{"formula": "PH3(ads) on diamond(111) with one C–H bond per topmost C atom", "case": "1.14 intact molecules per nm²", "xc": "r2SCAN+rVV10", "smallest interatomic distance between non-bonded adsorbate P and surface H atoms [Å]": 2.79, "largest P-H bond length change upon adsorption [Å]": 0.002}